First-principles data

Task: estimate the SevenNet-l3i5+D3(BJ) (machine-learned potential) result for ordered Sr₀.₅Ca₀.₅ZrO₃ [Imm2, No. 44].
Answer: E_form -3.32 eV atom⁻¹

Task: estimate the PBE result for Na₂H₂SbCl [Pm, No. 6] (under an applied pressure of 1 GPa).
Answer: volume 20.5 Å^3/atom

Q: What does SCAN give for orthorhombic Fe3B [Pnma]?
A: The density of states within about 0.4 eV of the Fermi energy is 0.487 states/eV per atom, the spin polarization P close to the Fermi level is -40.81 % and the maximum site-projected spin moment is 2.651 μB.

Q: What does SevenNet-l3i5 (machine-learned potential) give for Sr₂BiNbO₆ [P4/mmm, No. 123] (remark: without LO-TO splitting)?
A: The highest phonon wavenumber at q = 0 (without LO–TO splitting) is 677 1/cm.

Task: estimate the LDA result for Mg₃CuO₄ [Pm3̄m, No. 221].
Answer: volume 9.0 Å^3/atom

Q: What does PBEsol give for ordered Hg₀.₂₅Mg₀.₇₅S₀.₇₅Se₀.₂₅ [P3m1, No. 156]?
A: The c13 is 41.02 GPa, the c33 is 80.37 GPa, the c44 is 14.27 GPa, the ν_H is 0.368, the speed of sound (longitudinal, polycrystalline) is 4.465 km/s and the shear sound speed (polycrystalline) is 2.037 km/s.

Q: What does PBEsol give for ordered InP₀.₅Sb₀.₅ [R3m, No. 160] (under an applied pressure of 8 GPa)?
A: The volume is 26.5 Å^3/atom.

Task: estimate the PBEsol result for Mn2CoNiSb2 [R3m] (at 6 GPa).
Answer: volume 15.4 Å^3/atom